formula  space group  case  theory  result
InSe₂  -  two-dimensional (2D) nanosheet  MS0  computed largest energy gap near the Fermi level 1.002 eV; computed energy of the lowest unoccupied state relative to the highest occupied state 1.002 eV
monoclinic Ir₂NiGe₄  C2/m, no. 12  (110) surface, slab thickness = 10.1 Å  r2SCAN+rVV10  vacuum work function 4.85 eV